Computed values

monoclinic Sn4Si7Ge (Cm, #8) by PBE+D3(BJ) → ΔE_mix vs. Cm SnSi2 and Cm SnGe2 3.189 meV/atom